First-principles data

Formula; Symmetry; Theory; Result
RbBiTe2; R-3m; the study of doping limits (r2SCAN+rVV10, against HSE06's band edges); "depth of the n-type pinning level below the bottom of the conduction band -0.09 eV; p-type Fermi level limit above Ev 0.36 eV; larger of the n-type and p-type doping limits 0.36 eV"
BeZnSi2N4; I-4, tetragonal; the study of doping limits (r2SCAN, against HSE06's band edges); "depth of the n-type pinning level below the bottom of the conduction band 0.57 eV; p-type Fermi level limit above Ev 2.01 eV; minimum of the electron and hole doping limits 0.57 eV"
Ti3AlRbO8; Cm, monoclinic; the study of doping limits (r2SCAN, against HSE06's band edges); "depth of the n-type pinning level below the bottom of the conduction band 1.07 eV; p-type Fermi level limit above Ev 2.23 eV"
LiGe2N3; Cmc21, orthorhombic; the study of doping limits (r2SCAN+rVV10, against HSE06's band edges); "depth of the n-type pinning level below the bottom of the conduction band 0.51 eV; p-type Fermi level limit above Ev 1.54 eV"